Calculated properties

DFT-r2SCAN predicts that Ge solute in (001)-oriented Si (−3% strain) in contact with Sb at Δμ = −0.57 eV has a surface free energy of 0.985 J/m^2, a clearing chemical potential of -0.983 eV and a distance to the nearest phase boundary of 0.41 eV.